r2SCAN+rVV10 gives LiNiOS (P3m1) a V/N of 11.1 Å3/atom. PBEsol gives titanium orthosilicate (C2) a ΔEf of -2.93 eV/atom. HSE06 predicts that Pb3Zr2TiO9 (P3m1) has a calculated bandgap of 4.10 eV. PW91 gives the (11-20) facet of TaCrC2 (P-6m2) (film 7.2 angstroms in thickness) (remark: doubtful) a DOS near EF (about ±0.2 eV) of 0.974 states/eV per atom. PBEsol gives Pd4Te5Se3 (R3) a ΔEf of -0.32 eV/atom. PBEsol predicts that a neutral Te vacancy in ZnTe (F-43m) (32-atom cell) has an average displacement of first-nearest-neighbor atoms away from the defect site of -0.118 angstrom and a largest host-atom relaxation distance of 1.066 angstrom. r2SCAN gives the (110) facet of CoCuAl (F-43m) (film 7.7 angstroms in thickness) a magnetization M of 0.56 μ_B/atom. PET-MAD-S 1.6+D3(BJ) (machine-learned potential) predicts that a sheet of WMoS4 (Pmma) (1 layer) has a cleavage energy of 0.48 J m⁻². PBEsol predicts that the (010) facet of hafnium titanate (P2_1/m) (film 7.3 angstroms in thickness) (remark: doubtful: it includes the strain energy of another functional's geometry) has a surface energy of 0.66 J m⁻². HSE06@PBE gives the (110) facet of chalcopyrite silver gallium selenide (film 4.2 angstroms in thickness) an EA of 3.49 eV. non-SCC DFTB (tight binding) gives the (11-20) surface of SiC (R-3m) (13.9 Å film) a surface energy of 2.34 J m⁻². As measured, SiC (hexagonal, P63mc) has a mean surface energy of 3 J/m². PET-OMat-S (machine-learned potential) predicts that Si3GeCSn (Cm) has a bulk modulus K of 83 GPa. PBEsol predicts that the (010) facet of HfMoAs4 (Cm) (film 8.4 angstroms in thickness) has a surface energy of 1.66 J m⁻². PBEsol predicts that cubic spinel CuRh2O4 has a density of 7.284 g/cm3, a nearest-neighbor distance averaged over all atoms of 2.007 angstrom, an a-axis length of 8.471 angstrom and an average nearest-neighbor distance around Cu (CN = 4) of 1.998 angstrom. r2SCAN gives the (100) facet of Ni3Sn2 (Pnma) (film 10.6 angstroms in thickness) a DOS near EF (about ±0.2 eV) of 0.631 states/eV per atom. revPBE gives hafnium silicate (Cmmm) a calculated bandgap of 1.89 eV. When HfSiO4 (amorphous) is measured, the band gap is 6.0 eV. PBE predicts that the (11-20) facet of 2H-silver cobalt oxide (film 5.8 angstroms in thickness) has an ionization potential of 4.49 eV. r2SCAN predicts that a sheet of 2H-WTe2 (P63/mmc) (1 layer) has an ionization potential of 4.80 eV. PET-OMat-S (machine-learned potential) predicts that Sc at the W position (ScW) in WMoSe4 (P-3m1) (substituted fraction x = 1/6) (remark: doubtful: it includes the strain energy of another functional's geometry) has a substitutional energy of -0.91 eV. HSEsol predicts that the (11-20) facet of InGaBP3 (P3m1) (film 5.6 angstroms in thickness) has an ionization potential of 5.41 eV. vdW-DF-cx predicts that a freestanding sheet of WMo3SeTe7 (Pm) (1-layer-thick film) has a DOS near EF (about ±0.2 eV) of 0.282 states/eV per atom. PBEsol predicts that the (11-20) facet of Li2TaNbO6 (R-3) (film 7.7 angstroms in thickness) has an ionization potential of 6.96 eV. PBEsol gives the (10-10) facet of HfFeGe (P-62m) (film 5.6 angstroms in thickness) (remark: doubtful) a maximum spin magnetic moment on a single atom of 2.018 Bohr magnetons. PBEsol gives Hf3ZnCo2Ga3 (P-6) a V/N of 15.2 Å3/atom.